We ran DFT-r2SCAN on In3SiCP2N (Pm) and found that its average nearest-neighbor distance at the 2-coordinate In site is 2.197 Å.